Computed values

We ran DD-r2SCANH with spin-orbit coupling on Sr3O5 in C2/m, monoclinic and found that its excess of the least direct gap over the band gap by DD-r2SCANH is 0.02 eV.
We ran r2SCAN+rVV10 on Na2PbS2 in P-3m1 and found that its Fröhlich coupling α of the electrons is 2.17, its binding of the electrons' large polaron is 53.0 meV, its Fröhlich coupling α of the holes is 3.55, its binding of the holes' large polaron is 87.6 meV, its mean energy of the longitudinal polar phonons is 23 meV and its static permittivity behind the polarons is 37.0.